{"compound": "single gas-phase pair of neutral Mg and Bi atoms", "system": "lowest-energy spin-unrestricted solution found", "method": "scalar-relativistic Hartree-Fock", "remark": "unlike r2SCAN's", "net number of unpaired electrons at 2.2 Å": 3, "net number of unpaired electrons at 2.4 Å": 3}
{"compound": "gaseous RuHF2", "system": "name: difluorohydridoruthenium", "method": "ωB97M-V//ωB97X-D3(BJ)", "change in cation energy upon geometry optimization from the neutral structure [eV]": -0.31, "change in anion energy upon geometry optimization from the neutral structure [eV]": -0.12}